Al2BInN4 [P-42m], +1.2% strain applied along the [001] axis
functional: r²SCAN
wavenumber of the lowest-lying optical phonon at the Brillouin zone centre (negative if imaginary): 213.7 1/cm
lattice thermal conductivity (κxx + κyy + κzz)/3 at room temperature: 40.58 W m-1 K-1
lattice thermal conductivity perpendicular to the c axis at room temperature: 42.77 W m-1 K-1
phonon thermal conductivity along the c-axis at room temperature: 36.21 W m-1 K-1
directionally averaged lattice thermal conductivity at room temperature without isotope scattering: 40.90 W m-1 K-1